DFT results

Compound  Space group  System  Theory  Substitution energy [eV]
tetragonal TaIr4Al5 intermetallic  P4/mmm, tetragonal  In(Al) (site 2 of 3), 1-in-20 replacement  hybrid DFT (HSE06)  1.72